First-principles data

## InPt₂SrGe [P2₁/m]
DFT-r2SCAN results
color coordinate L*: 82
CIELAB red-green coordinate a*: -6
color parameter b*: 10
colour coordinate C* (CIELAB): 12